According to r2SCAN + spin-orbit coupling, p-type carriers in KLa₂NbO₆ in No. 12 (remark: The holes are so heavy that they may hop rather than move in bands, which the calculation assumes) has a Seebeck coefficient at 600 K and a carrier concentration of 1e+18 cm⁻³ of 818 uV/K, a Seebeck coefficient at 600 K and a carrier concentration of 1e+19 cm⁻³ of 620 uV/K, a Seebeck coefficient at 600 K and a carrier concentration of 1e+20 cm⁻³ of 422 uV/K and a Seebeck coefficient at 600 K and a carrier concentration of 1e+21 cm⁻³ of 222 uV/K.
At the r2SCAN + spin-orbit coupling level, electron transport in erbium disilicate in No. 12 shows a Seebeck coefficient at 600 K and a carrier concentration of 1e+18 cm⁻³ of -496 uV/K, a Seebeck coefficient at 600 K and a carrier concentration of 1e+19 cm⁻³ of -300 uV/K and a Seebeck coefficient at 600 K and a carrier concentration of 1e+20 cm⁻³ of -126 uV/K.
At the HSE06 + spin-orbit coupling level, holes in TiGeTe4 in Cmc21 shows a Seebeck coefficient at 600 K and a carrier concentration of 1e+18 cm⁻³ of 498 uV/K, a Seebeck coefficient at 600 K and a carrier concentration of 1e+19 cm⁻³ of 342 uV/K, a Seebeck coefficient at 600 K and a carrier concentration of 1e+20 cm⁻³ of 183 uV/K and a Seebeck coefficient at 600 K and a carrier concentration of 1e+21 cm⁻³ of 65 uV/K.
According to r2SCAN + spin-orbit coupling, electron transport in P₂S₇ in No. 14 has a Seebeck coefficient at 600 K and a carrier concentration of 1e+18 cm⁻³ of -679 uV/K, a Seebeck coefficient at 600 K and a carrier concentration of 1e+19 cm⁻³ of -481 uV/K, a Seebeck coefficient at 600 K and a carrier concentration of 1e+20 cm⁻³ of -284 uV/K and a Seebeck coefficient at 600 K and a carrier concentration of 1e+21 cm⁻³ of -97 uV/K.
At the HSE06 + spin-orbit coupling level, p-type carriers in 4H-tin diselenide in No. 186 shows a Seebeck coefficient at 600 K and a carrier concentration of 1e+18 cm⁻³ of 710 uV/K, a Seebeck coefficient at 600 K and a carrier concentration of 1e+19 cm⁻³ of 512 uV/K, a Seebeck coefficient at 600 K and a carrier concentration of 1e+20 cm⁻³ of 318 uV/K and a Seebeck coefficient at 600 K and a carrier concentration of 1e+21 cm⁻³ of 149 uV/K.
According to r2SCAN + spin-orbit coupling, p-type carriers in Ca₄P₂Se in No. 227 has a Seebeck coefficient at 600 K and a carrier concentration of 1e+18 cm⁻³ of 855 uV/K, a Seebeck coefficient at 600 K and a carrier concentration of 1e+19 cm⁻³ of 657 uV/K, a Seebeck coefficient at 600 K and a carrier concentration of 1e+20 cm⁻³ of 458 uV/K and a Seebeck coefficient at 600 K and a carrier concentration of 1e+21 cm⁻³ of 257 uV/K.
According to r2SCAN + spin-orbit coupling, electron transport in Ag₂GaAlO₄ in No. 164 has a Seebeck coefficient at 600 K and a carrier concentration of 1e+18 cm⁻³ of -486 uV/K, a Seebeck coefficient at 600 K and a carrier concentration of 1e+19 cm⁻³ of -291 uV/K and a Seebeck coefficient at 600 K and a carrier concentration of 1e+20 cm⁻³ of -120 uV/K.
At the HSE06 + spin-orbit coupling level, electron transport in Y₄MgSe₇ in No. 8 shows a Seebeck coefficient at 600 K and a carrier concentration of 1e+18 cm⁻³ of -532 uV/K, a Seebeck coefficient at 600 K and a carrier concentration of 1e+19 cm⁻³ of -335 uV/K and a Seebeck coefficient at 600 K and a carrier concentration of 1e+20 cm⁻³ of -148 uV/K.
According to r2SCAN + spin-orbit coupling, electron transport in CaBi₂Se₄ in No. 166 (remark: The undoped crystal's own electrons and holes change the coefficient by 10 μV/K or more up to 10¹⁸ per cm³ at 600 K and up to 10¹⁹ at 900 K, and the second set's often at heavier doping and lower temperature too. Those values hang on the gap, and on giving electrons and holes the same relaxation time. r2SCAN usually makes a gap too narrow. HSE06 gives these bands a gap of 0.58 eV) has a Seebeck coefficient at 600 K and a carrier concentration of 1e+18 cm⁻³ of -357 uV/K, a Seebeck coefficient at 600 K and a carrier concentration of 1e+19 cm⁻³ of -219 uV/K and a Seebeck coefficient at 600 K and a carrier concentration of 1e+20 cm⁻³ of -86 uV/K.
According to HSE06 + spin-orbit coupling, electrons in Nb2Ir2InSb in I-42d has a Seebeck coefficient at 600 K and a carrier concentration of 1e+18 cm⁻³ of -547 uV/K, a Seebeck coefficient at 600 K and a carrier concentration of 1e+19 cm⁻³ of -351 uV/K, a Seebeck coefficient at 600 K and a carrier concentration of 1e+20 cm⁻³ of -169 uV/K and a Seebeck coefficient at 600 K and a carrier concentration of 1e+21 cm⁻³ of -47 uV/K.
According to HSE06 + spin-orbit coupling, holes in BaVO2(PO4) in P21/c (remark: The holes are so heavy that they may hop rather than move in bands, which the calculation assumes) has a Seebeck coefficient at 600 K and a carrier concentration of 1e+18 cm⁻³ of 749 uV/K, a Seebeck coefficient at 600 K and a carrier concentration of 1e+19 cm⁻³ of 551 uV/K, a Seebeck coefficient at 600 K and a carrier concentration of 1e+20 cm⁻³ of 354 uV/K and a Seebeck coefficient at 600 K and a carrier concentration of 1e+21 cm⁻³ of 165 uV/K.
According to r2SCAN + spin-orbit coupling, holes in Nb2S9 in P-1 (remark: The undoped crystal's own electrons and holes change the coefficient by 10 μV/K or more up to 10¹⁸ per cm³ at 900 K, and the second set's often at heavier doping and lower temperature too. Those values hang on the gap, and on giving electrons and holes the same relaxation time. r2SCAN usually makes a gap too narrow. HSE06 gives these bands a gap of 2.04 eV) has a Seebeck coefficient at 600 K and a carrier concentration of 1e+18 cm⁻³ of 694 uV/K, a Seebeck coefficient at 600 K and a carrier concentration of 1e+19 cm⁻³ of 496 uV/K, a Seebeck coefficient at 600 K and a carrier concentration of 1e+20 cm⁻³ of 297 uV/K and a Seebeck coefficient at 600 K and a carrier concentration of 1e+21 cm⁻³ of 95 uV/K.
At the HSE06 + spin-orbit coupling level, p-type carriers in BiAuSeS in No. 160 shows a Seebeck coefficient at 600 K and a carrier concentration of 1e+18 cm⁻³ of 706 uV/K, a Seebeck coefficient at 600 K and a carrier concentration of 1e+19 cm⁻³ of 538 uV/K, a Seebeck coefficient at 600 K and a carrier concentration of 1e+20 cm⁻³ of 341 uV/K and a Seebeck coefficient at 600 K and a carrier concentration of 1e+21 cm⁻³ of 156 uV/K.
According to r2SCAN + spin-orbit coupling, electrons in HoNiSb in F-43m (remark: The undoped crystal's own electrons and holes change the coefficient by 10 μV/K or more up to 10¹⁹ per cm³ at 600 K and up to 10²⁰ at 900 K, and the second set's often at heavier doping and lower temperature too. Those values, of which some even have their sign reversed, hang on the gap, and on giving electrons and holes the same relaxation time. In the DFT code and without spin-orbit coupling, HSE06 gives these bands a gap of 0.44 eV) has a Seebeck coefficient at 600 K and a carrier concentration of 1e+18 cm⁻³ of -14 uV/K, a Seebeck coefficient at 600 K and a carrier concentration of 1e+19 cm⁻³ of -371 uV/K, a Seebeck coefficient at 600 K and a carrier concentration of 1e+20 cm⁻³ of -291 uV/K and a Seebeck coefficient at 600 K and a carrier concentration of 1e+21 cm⁻³ of -111 uV/K.
At the HSE06 + spin-orbit coupling level, p-type carriers in K₂Zr(IO₃)₆ in No. 148 shows a Seebeck coefficient at 600 K and a carrier concentration of 1e+18 cm⁻³ of 730 uV/K, a Seebeck coefficient at 600 K and a carrier concentration of 1e+19 cm⁻³ of 531 uV/K, a Seebeck coefficient at 600 K and a carrier concentration of 1e+20 cm⁻³ of 333 uV/K and a Seebeck coefficient at 600 K and a carrier concentration of 1e+21 cm⁻³ of 135 uV/K.
At the HSE06 level, electron transport in LiDyS₂ in No. 166 shows a Seebeck coefficient at 600 K and a carrier concentration of 1e+18 cm⁻³ of -599 uV/K, a Seebeck coefficient at 600 K and a carrier concentration of 1e+19 cm⁻³ of -401 uV/K, a Seebeck coefficient at 600 K and a carrier concentration of 1e+20 cm⁻³ of -211 uV/K and a Seebeck coefficient at 600 K and a carrier concentration of 1e+21 cm⁻³ of -69 uV/K.